crystal, symmetry, functional, frequency of the lowest Γ-point optical mode (negative values denote imaginary frequencies) [1/cm]
Rb2Na2AuBr2Cl, P2/m, PET-OMat-S (machine-learned potential), -80.65